DFT results

Within DFT (r2SCAN), orthorhombic intermetallic Mn5Ga3 (space group #65) is found to have a volume of 14 Å³ per atom.
monoclinic Y3Fe2Ge7 (yttrium iron germanide) (space group #12) was studied in DFT (r2SCAN), where its volume equals 19 Å³ per atom.